At the r2SCAN level, the (203) face of C3 Ta1 Ti2 (space group Pnma, orthorhombic) shows a specific surface energy of 1.70 J m⁻².
At the r2SCAN level, the (010) face of Au1 Cd1 Cs1 S2 (space group Cmme, orthorhombic) shows a specific surface energy of 0.24 J m⁻².
According to r2SCAN, the (100) face of Ba4 Li1 Mo2 N7 (space group P2/c, monoclinic) (remark: may be polar) has a specific surface energy of 0.84 J m⁻².
At the r2SCAN level, the (100) face of Hf1 Se4 Ta1 (space group C2/m, monoclinic) shows a specific surface energy of 0.04 J m⁻².
At the r2SCAN+U level, the (120) face of orthorhombic lanthanum ferrite (space group Pnma, orthorhombic) shows a specific surface energy of 1.32 J m⁻².
At the r2SCAN level, the (310) face of Cd1 Mg2 S3 (space group Cmc2₁, orthorhombic) shows a specific surface energy of 0.56 J m⁻².
According to PBEsol, the (10-11) face of C3 Ga2 V5 (space group R-3m, rhombohedral) has a specific surface energy of 2.49 J m⁻².
At the r2SCAN level, the (101) face of Ca1 N3 Zr2 (space group Pnma, orthorhombic) shows a specific surface energy of 1.22 J m⁻².
At the r2SCAN level, the (310) face of Ta (tantalum) (space group Im-3m, cubic) shows a specific surface energy of 2.75 J m⁻². As measured, Ta (Im-3m) has a mean surface energy of 2.5 J/m² (solid-vapor, at the melting point).
At the r2SCAN level, the (310) surface of Sc2GeO5 (space group C2/c) shows a specific surface energy of 1.15 J m⁻².
According to r2SCAN, the (11-22) surface of Cu6ZnAl3 (space group P3m1) (remark: perhaps lowered by a distortion) has a specific surface energy of 0.52 J m⁻².
According to r2SCAN, the (40-1) surface of YMn8Fe4 (space group Cm) has a specific surface energy of 2.03 J m⁻².
According to LDA, the (111) face of Ge1 Zr2 (space group I4/mcm, tetragonal) has a specific surface energy of 2.22 J m⁻².
At the r2SCAN level, the (0001) face of Al1 Fe3 Ge1 (space group R-3m, rhombohedral) shows a specific surface energy of 1.56 J m⁻².
According to r2SCAN, the (211) face of Au (gold) (space group Fm-3m, cubic) has a specific surface energy of 0.99 J m⁻². Experimentally, Au (Fm-3m) has a mean surface energy of 1.35 J/m² (solid-vapor).
According to r2SCAN, the (11-1) surface of In28Ga3BO48 (space group P-1) has a specific surface energy of 1.01 J m⁻².
According to r2SCAN, the (20-21) face of Hf6 In2 N1 (space group P-3m1, trigonal) has a specific surface energy of 1.76 J m⁻².
According to r2SCAN, the (02-21) face of Fe4 Ir13 Nd2 (space group R3m, rhombohedral) has a specific surface energy of 2.17 J m⁻².
According to r2SCAN, the (112) surface of Ca5Si3 (space group I4/mcm) has a specific surface energy of 0.78 J m⁻².
According to r2SCAN, the (0001) face of C1 N2 Ta6 (space group P-31m, trigonal) has a specific surface energy of 2.93 J m⁻².
According to r2SCAN, the (110) face of O9 Ti3 Y2 (space group Pnma, orthorhombic) has a specific surface energy of 1.30 J m⁻².
At the r2SCAN level, the (211) face of In1 Ni4 Zr1 (space group F-43m, cubic) shows a specific surface energy of 1.99 J m⁻².
At the r2SCAN+rVV10 level, the (110) face of Al1 Cd1 Ga1 Te4 (space group I-4, tetragonal) (remark: may be polar) shows a specific surface energy of 0.57 J m⁻².
According to r2SCAN+U, the (0001) face of Mn1 O3 Zn1 (space group R-3, rhombohedral) has a specific surface energy of 0.65 J m⁻².
According to r2SCAN, the (010) surface of MgAgAl (space group Amm2) has a specific surface energy of 1.00 J m⁻².
At the r2SCAN level, the (11-20) surface of LiNbO3-type ZnGeO3 (space group R3c) shows a specific surface energy of 1.31 J m⁻².
According to r2SCAN+rVV10, the (211) face of ordered GaSb₀.₇₅As₀.₂₅ (space group I-42m, tetragonal) has a specific surface energy of 0.78 J m⁻².
At the r2SCAN level, the (10-10) face of hexagonal pentatitanium trisilicide shows a specific surface energy of 2.44 J m⁻².
At the r2SCAN level, the (11-24) face of Ga1 O6 Te1 Y1 (space group P-31c, trigonal) shows a specific surface energy of 1.32 J m⁻².
According to r2SCAN, the (0001) face of BaSb₂O₆ (barium antimonate) (space group P-31m, trigonal) (remark: may be polar) has a specific surface energy of 2.11 J m⁻².
According to r2SCAN, the (11-1) face of CdGeO₃ (cadmium metagermanate) (space group C2/c, monoclinic) has a specific surface energy of 0.87 J m⁻².
According to r2SCAN, the (001) face of Ag3 Ca3 Ga8 (space group Immm, orthorhombic) has a specific surface energy of 0.96 J m⁻².